Simulation summary

According to r²SCAN+rVV10 on rescaled PBEsol geometries, the solute Sn on the (111) surface of Co (space group Fm-3m) (unreconstructed, with the B step (close-packed, with a triangular microfacet), on the vicinal (332) surface with terraces 11.3 Å wide, one Sn per 7.3 Å of step, with Sn attached to the step as an adatom) has a magnetic moment of Sn of 0.1 μB.